Simulation summary

formula, case, functional, remark, core-level Hf 4f7/2 binding-energy shift (relative to the substrate's own line) [eV]
"hydroxylated monoclinic HfO2(001), with 7.6 bridging OH per nm²", "surface Hf atom (bonded to 6 O, and to N of the adsorbate; 1.0 Å below the adsorbate-free surface's top heavy atom) beside reacted ZrCp(NMe2)3 (turned into C11H24N3Zr (with H from the slab, on Hf and O)), coverage 0.95 per nm²", HSE06 ΔSCF on r²SCAN+rVV10 geometries, "its lab check passed, but had no case like this; other products may be lower; less sure for a transition metal in a compound", 0.17